Relaxed structures from a DFT study of an N vacancy near the interface of SiO2 on GaN(1-100)

They can include metastable forms and reference structures, such as a clean host or a free molecule. Learned potentials proposed many of the starting structures, and made any amorphous part.

A periodic cell (Ga160H8N159O140Si70, charge -1), relaxed in HSE06:
537
Lattice="12.7344 10.3688 0 -12.7344 10.3688 0 -0.7418 0.9081 25.2844" pbc="T T T"
N -1.842 4.701 0.429
N -1.843 15.064 0.412
Ga -1.831 2.727 0.604
N 4.573 4.832 0.64
Ga 1.389 8.041 0.614
N -1.881 9.884 0.641
N -11.273 10.037 0.605
N 1.464 10.032 0.608
Ga -1.829 13.089 0.589
N 4.572 15.206 0.632
Ga 1.394 18.414 0.609
Ga 1.403 2.795 0.697
N -5.024 4.606 0.702
N 1.394 4.747 0.68
Ga -1.803 7.931 0.663
Ga -4.998 8.015 0.7
Ga 7.734 8.016 0.702
N 10.849 9.887 0.66
Ga 1.405 13.159 0.694
N -5.024 14.982 0.702
N 1.396 15.112 0.673
Ga -1.802 18.3 0.653
Ga 4.548 8.049 0.807
Ga -8.183 8.059 0.815
N -8.113 10.013 0.834
N 4.62 10.006 0.829
Ga -8.141 13.245 0.812
Ga 4.592 13.247 0.808
N -5.038 9.985 0.907
N 7.695 9.987 0.907
Ga -5.003 13.066 0.94
Ga 7.729 13.061 0.943
Ga -0.216 0.237 1.506
Ga -0.252 5.422 1.485
Ga -0.215 10.602 1.502
Ga -3.397 15.729 1.546
Ga -0.253 15.788 1.47
N -0.225 2.187 1.578
Ga -3.4 5.36 1.552
Ga 2.966 5.477 1.607
N -3.396 7.309 1.628
N -0.187 7.374 1.595
N -0.225 12.552 1.573
Ga 2.967 15.846 1.599
N -3.393 17.678 1.624
N -0.184 17.742 1.585
Ga -6.566 5.423 1.657
Ga 6.167 5.424 1.662
N -6.575 7.366 1.689
N 2.918 7.419 1.677
N 6.156 7.367 1.689
Ga -3.386 10.578 1.72
Ga 2.987 10.645 1.699
Ga 9.343 10.579 1.73
Ga -9.749 10.65 1.698
N -3.329 12.523 1.719
N 9.399 12.522 1.725
N -9.753 12.6 1.687
N 2.983 12.597 1.687
N 2.919 17.788 1.674
Ga -6.585 10.637 1.841
Ga 6.144 10.632 1.841
N -6.618 12.575 1.833
N 6.111 12.572 1.834
N -0.23 15.149 3.344
Ga -0.225 2.821 3.421
N -3.389 4.772 3.419
N -0.23 4.784 3.357
N 2.971 4.808 3.441
Ga -0.203 8.002 3.433
N -0.206 9.967 3.376
Ga -0.223 13.185 3.416
N -3.388 15.141 3.415
N 2.972 15.172 3.433
Ga -0.203 18.37 3.424
N -0.207 20.335 3.376
Ga -3.367 2.819 3.522
Ga 2.967 2.852 3.509
Ga -9.794 8.02 3.505
Ga -6.576 7.996 3.527
Ga -3.387 7.968 3.467
Ga 2.941 8.019 3.51
Ga 6.156 7.996 3.53
Ga 9.349 7.967 3.468
N -3.383 9.927 3.52
N 9.348 9.925 3.526
N -9.768 9.978 3.499
N 2.967 9.977 3.503
Ga -3.361 13.188 3.518
Ga 2.968 13.216 3.508
N -6.583 15.17 3.498
N 6.153 15.165 3.494
N -6.585 9.946 3.608
N 6.147 9.946 3.612
Ga -6.583 13.22 3.608
Ga 6.148 13.215 3.611
Ga -1.788 15.782 4.343
Ga 1.352 15.789 4.339
N -1.779 2.176 4.402
N 1.357 2.201 4.374
Ga -4.967 5.418 4.395
Ga -1.791 5.417 4.352
Ga 1.353 5.423 4.356
Ga 4.545 5.44 4.415
N -8.195 7.381 4.421
N -4.974 7.363 4.42
N -1.784 7.367 4.382
N 1.356 7.376 4.415
N 4.541 7.385 4.428
N 7.762 7.364 4.423
Ga -11.382 10.614 4.374
Ga -1.772 10.587 4.383
Ga 1.353 10.609 4.379
Ga 10.961 10.588 4.382
N -1.773 12.545 4.406
N -8.192 12.568 4.449
N -4.956 12.554 4.441
N 1.357 12.566 4.377
N 7.773 12.552 4.448
Ga -4.967 15.789 4.395
Ga 4.547 15.804 4.402
N -1.778 17.732 4.382
N 1.355 17.74 4.407
Ga -8.193 10.614 4.457
Ga -4.964 10.594 4.452
Ga 4.539 10.608 4.468
Ga 7.768 10.592 4.459
N 4.537 12.564 4.459
Ga -1.797 2.829 6.23
Ga 1.363 2.828 6.219
N -4.974 4.781 6.232
N -1.8 4.784 6.196
N 1.366 4.784 6.2
N 4.556 4.795 6.246
Ga -1.786 8.003 6.229
N -11.365 9.961 6.207
N -1.786 9.96 6.221
N 1.369 9.964 6.216
N 10.949 9.955 6.216
Ga -1.791 13.19 6.235
Ga 1.365 13.188 6.22
N -1.796 15.147 6.191
N 1.366 15.145 6.185
N -4.974 15.154 6.233
N 4.561 15.153 6.234
Ga -1.779 18.371 6.229
Ga 1.372 18.376 6.246
Ga -8.189 8.011 6.264
Ga -4.98 8.006 6.259
Ga 1.371 8.005 6.26
Ga 4.544 8.008 6.279
Ga 7.756 8.006 6.266
N -8.186 9.96 6.265
N -4.977 9.959 6.271
N 4.546 9.961 6.28
N 7.759 9.958 6.279
Ga -8.178 13.211 6.268
Ga -4.965 13.2 6.267
Ga 4.552 13.198 6.279
Ga 7.766 13.195 6.275
N -0.225 2.18 7.126
N 2.951 12.549 7.148
N -9.774 12.553 7.119
Ga -3.374 15.787 7.147
Ga -0.214 15.78 7.14
Ga 2.953 15.784 7.133
Ga -3.376 5.418 7.155
Ga -0.213 5.421 7.164
Ga 2.943 5.423 7.175
N -6.59 7.372 7.165
N -3.377 7.371 7.154
N -0.215 7.373 7.18
N 2.957 7.376 7.201
N 6.149 7.378 7.178
Ga -9.784 10.602 7.157
Ga -6.586 10.606 7.158
Ga -3.374 10.602 7.154
Ga -0.206 10.59 7.165
Ga 2.947 10.589 7.181
Ga 6.15 10.598 7.172
Ga 9.367 10.602 7.157
N -0.213 12.549 7.151
N -6.567 12.564 7.153
N -3.376 12.559 7.175
N 6.163 12.558 7.165
N 9.357 12.559 7.18
Ga -6.576 15.795 7.163
Ga 6.163 15.789 7.151
N -3.367 17.739 7.153
N -0.199 17.729 7.187
N 2.954 17.734 7.188
Ga -0.205 20.966 7.152
Ga -0.217 2.824 8.959
N -3.387 4.788 8.998
N -0.239 4.779 8.985
N 2.968 4.772 8.994
Ga -6.598 8.016 9.005
Ga -3.374 8.02 8.985
Ga -0.182 7.98 9.044
Ga 6.135 8.01 9.028
N -9.757 9.934 8.969
N -0.211 9.947 8.991
N 2.956 9.942 9.005
N -6.591 9.964 8.976
N -3.39 9.977 8.984
N 6.15 9.962 8.993
N 9.361 9.973 8.987
Ga -9.775 13.184 8.951
Ga -6.566 13.219 8.981
Ga -3.388 13.205 9.014
Ga -0.213 13.189 8.98
Ga 2.962 13.181 8.975
Ga 6.166 13.201 8.996
Ga 9.352 13.206 9.022
N -0.212 15.149 8.981
N 2.96 15.145 8.963
N -6.563 15.171 9.002
N -3.372 15.154 8.983
N 6.168 15.157 8.987
Ga -3.358 18.386 8.986
Ga -0.181 18.363 9.04
Ga 2.965 18.372 9.045
N -0.215 20.298 8.968
Ga 2.932 7.978 9.08
N 1.37 2.057 9.735
N -8.155 12.551 9.844
N -1.795 2.204 9.937
Ga -4.97 5.413 9.929
Ga -1.799 5.424 9.943
Ga 4.545 5.444 9.914
N -4.98 7.368 9.865
N 7.774 7.369 9.868
Ga -11.348 10.529 9.902
Ga -8.187 10.595 9.901
Ga -5.006 10.634 9.865
Ga -1.791 10.612 9.897
Ga 4.549 10.568 9.924
Ga 7.747 10.626 9.873
Ga 10.962 10.613 9.899
N 1.372 12.513 9.862
N 4.57 12.537 9.869
N -4.991 12.59 9.942
N -1.798 12.573 9.929
N 7.746 12.583 9.949
Ga -4.954 15.785 9.921
Ga -1.797 15.773 9.943
Ga 1.378 15.811 9.897
Ga 4.558 15.798 9.875
N -1.776 17.725 9.941
N 1.363 7.325 10.004
N -8.185 7.38 9.983
N -1.805 7.381 9.954
N 4.552 7.394 10.017
Ga 1.376 10.531 9.957
Ga 1.368 5.261 10.114
N 1.405 17.755 10.063
Ga 1.345 3.001 11.428
Ga -4.997 8.062 11.648
Ga 1.389 13.215 11.635
Ga -8.181 13.259 11.625
N 4.58 4.839 11.724
Ga 7.812 8.05 11.655
N -11.329 9.928 11.742
N -8.218 9.982 11.725
N -5.04 10.007 11.666
N -1.813 9.998 11.716
N 4.555 9.95 11.748
N 7.751 9.995 11.674
N 10.98 9.962 11.711
Ga 4.559 13.192 11.67
N 1.377 15.181 11.7
N 4.565 15.154 11.672
Ga -1.748 2.887 11.768
N -4.955 4.79 11.787
N -1.821 4.846 11.811
Ga -8.177 8.045 11.845
Ga -1.853 8.063 11.768
N 1.381 9.84 11.778
Ga -5.019 13.228 11.8
Ga -1.781 13.212 11.769
Ga 7.73 13.213 11.808
N -4.906 15.166 11.773
N -1.808 15.162 11.794
Ga -1.743 18.384 11.755
Ga 4.61 8.01 11.912
Ga 1.332 7.847 11.972
Ga 1.428 18.387 11.999
O 1.437 5.892 12.159
N -9.819 12.662 12.415
N 2.957 12.555 12.516
N -0.126 2.17 12.586
N -6.51 7.346 12.612
Ga -3.432 10.616 12.579
Ga 9.362 10.61 12.569
N -3.398 12.544 12.629
N -0.154 12.504 12.606
N 9.368 12.546 12.626
Ga -6.534 15.79 12.62
Ga 2.988 15.76 12.643
Ga 6.138 15.753 12.646
N -3.364 17.807 12.647
N 6.322 7.361 12.659
N -3.467 7.466 12.672
Ga -0.2 10.522 12.692
Ga 2.955 10.55 12.727
Ga 6.158 10.549 12.67
Ga -6.623 10.584 12.664
Ga -9.792 10.702 12.701
N 6.114 12.515 12.728
N -6.647 12.553 12.726
Ga -0.191 15.733 12.725
Ga -0.17 20.944 12.675
Ga -3.421 5.486 12.795
Ga -0.316 5.545 12.849
Ga -3.362 15.823 12.806
N -0.213 17.685 12.88
Ga 3.081 5.409 13.019
N -0.428 7.471 12.966
N 3.093 17.72 13.099
N 3.329 7.384 13.277
H -3.363 12.819 13.61
H 9.384 12.808 13.611
Si 2.888 3.193 13.922
O 2.9 14.784 14.136
Si 0.075 2.842 14.184
O -0.298 4.395 14.233
O -6.697 9.557 14.174
O 6.181 9.568 14.206
O -3.644 9.827 14.176
O 9.256 9.809 14.172
H 2.892 10.273 14.223
H -9.838 10.405 14.196
Si 0.052 13.135 14.228
Si 2.906 13.199 14.151
O -0.142 14.718 14.23
O 5.982 14.787 14.176
O -6.574 14.855 14.176
Si -3.434 18.586 14.244
O -0.148 19.974 14.234
Si -6.401 7.991 14.252
Si 6.478 8.001 14.302
Si -3.576 8.235 14.277
O -0.313 9.732 14.336
Si 5.771 13.215 14.328
Si -6.964 13.317 14.304
Si -0.522 18.445 14.482
O -3.399 5.153 14.59
Si -0.684 8.195 14.556
O -3.225 15.418 14.587
O 1.592 2.679 14.736
O -8.521 13.119 14.718
O 1.513 12.655 14.776
O 4.292 12.707 14.813
O -7.544 7.087 14.947
O -4.957 7.659 14.918
O 7.94 7.652 14.918
Si 3.61 17.826 14.873
O -2.058 18.143 14.932
Si 3.809 7.52 14.959
O -2.213 7.863 15.036
O -1.105 12.368 15.048
O -0.862 1.88 15.073
O 5.389 7.148 15.122
O -6.237 12.53 15.487
O 6.702 12.579 15.454
O 0.121 7.446 15.742
O -9.105 8.894 15.665
O 0.222 17.737 15.722
O 3.759 8.946 15.762
O 2.86 16.775 15.841
O 3.013 6.403 15.851
Si -3.429 4.704 16.126
Si -3.376 15.095 16.152
O -2.525 3.38 16.28
O -4.817 14.446 16.431
Si -1.417 2.272 16.526
O -4.892 4.223 16.607
Si -1.357 12.715 16.596
O -2.305 13.991 16.654
Si -5.495 13.059 16.812
Si 7.219 13.141 16.873
O -4.517 11.824 17.088
O -2.962 5.738 17.276
Si -8.869 9.145 17.264
O 10.7 11.342 17.255
O 8.158 11.923 17.296
O 0.062 13.071 17.266
O -3.24 16.266 17.259
Si 0.099 17.915 17.339
O -0.218 2.887 17.399
Si 0.127 7.594 17.364
Si 3.933 9.183 17.358
O -1.972 11.445 17.377
Si 2.85 6.416 17.48
Si 2.778 16.755 17.468
O 0.443 9.161 17.608
O -9.96 10.286 17.629
O 0.391 19.485 17.572
O 2.828 10.312 17.72
O 1.287 6.574 17.857
O 1.235 16.919 17.92
O -9.135 7.697 17.956
O 3.645 7.72 18.011
O -7.473 9.61 17.969
O 5.315 9.639 18.081
Si -3.394 11.438 18.142
O -6.373 13.361 18.12
O 6.174 13.373 18.068
O -1.267 17.601 18.115
O 3.481 5.115 18.189
O -1.198 7.278 18.216
Si 9.39 11.502 18.193
O 3.399 15.443 18.172
Si -11.321 9.985 18.448
Si 1.463 9.993 18.525
Si -2.554 6.507 18.627
Si -2.654 16.935 18.599
O -3.685 9.996 18.727
Si 0.416 2.537 18.834
Si 0.417 12.868 18.824
O 9.054 10.139 18.917
O -12.007 11.335 18.941
O 1.736 3.388 18.966
O -3.762 7.484 19.073
O 0.817 11.336 19.1
O -3.774 17.974 19.115
O 9.663 12.714 19.232
O 1.597 13.854 19.183
Si 3.129 4.028 19.341
O -3.375 12.57 19.302
O 4.092 13.165 19.448
Si 3.067 14.398 19.374
Si 5.685 12.958 19.54
O -8.516 13.228 19.463
Si -7.096 9.829 19.557
Si -6.941 12.925 19.555
O 1.861 9.008 19.716
Si 5.646 9.882 19.67
O -0.842 13.295 19.718
O 1.828 19.434 19.685
Si -4.159 8.877 19.77
O -6.674 11.365 19.803
Si 8.577 8.958 19.883
O 6.033 11.432 19.885
O -2.345 16.013 19.92
O -0.594 2.949 20.011
O -2.27 5.614 19.971
O -5.776 8.959 19.969
O 6.967 9.035 20.114
Si -2.192 12.759 20.394
Si -2.041 2.426 20.477
O -8.403 9.554 20.497
O 4.328 9.58 20.586
O 6.363 13.839 20.725
O 3.013 4.7 20.8
Si -9.815 8.802 20.823
O -6.269 13.724 20.798
O 3.125 15.075 20.827
Si 2.933 8.784 20.882
O 3.29 17.622 20.902
O 3.345 7.247 20.965
O -1.873 11.292 20.954
O 10.865 11.291 20.997
O -3.3 9.086 21.148
O -4.567 5.346 21.161
O 5.424 5.714 21.22
O -4.603 15.732 21.152
O 5.476 16.236 21.236
Si -2.968 5.088 21.343
O 9.446 9.086 21.258
Si -3.003 15.469 21.305
O -2.694 13.881 21.434
O -2.656 3.505 21.501
Si 3.835 5.854 21.543
Si 6.684 15.192 21.54
Si 3.876 16.29 21.531
Si -6.046 15.127 21.561
O -0.679 9.003 21.769
Si -2.035 9.911 21.769
O -0.656 19.374 21.784
Si -2.008 20.285 21.825
O -10.651 9.181 22.142
O 2.055 9.155 22.174
O -2.389 5.762 22.73
O -2.415 16.125 22.701
Si 0.568 9.297 22.8
Si 0.605 19.678 22.792
O 3.461 5.764 23.126
O -12.41 10.892 23.117
O 0.303 10.88 23.132
O 3.481 16.192 23.108
O -6.012 15.048 23.182
O 6.698 15.06 23.162
O -2.236 10.407 23.287
O 10.541 10.417 23.343
O -4.529 11.04 23.831
O 8.215 11.042 23.837
O -7.31 11.073 23.896
O 5.427 11.075 23.895
O -10.105 11.269 23.859
O 2.627 11.264 23.853
O -4.464 6.603 23.96
O -4.469 16.99 23.961
Si -2.859 6.461 24.122
O -7.103 6.821 24.142
O 5.617 6.804 24.119
Si -2.864 16.829 24.103
O 0.53 8.435 24.16
O 0.573 18.816 24.151
Si -5.836 5.854 24.26
Si -2.993 11.392 24.281
Si 9.746 11.401 24.305
Si -11.638 11.667 24.273
Si 1.095 11.658 24.273
Si -5.835 16.23 24.261
O -2.644 2.594 24.378
O 0.787 2.858 24.376
Si 4.03 6.606 24.375
O -2.298 7.919 24.384
O -2.641 12.953 24.361
O 0.789 13.219 24.375
Si 4.041 17 24.377
O -2.285 18.28 24.375
O -9.248 8.109 24.53
O 3.472 8.084 24.528
H -5.699 8.733 24.47
H 7.018 8.729 24.471
Si -8.703 11.673 24.513
Si 4.029 11.67 24.509
Si -5.877 11.536 24.552
Si 6.861 11.539 24.55
O -8.655 13.265 24.553
O 4.074 13.262 24.552
O -5.785 13.106 24.665
O 6.951 13.111 24.661
H 0.683 5.991 25
H 0.689 16.352 24.991
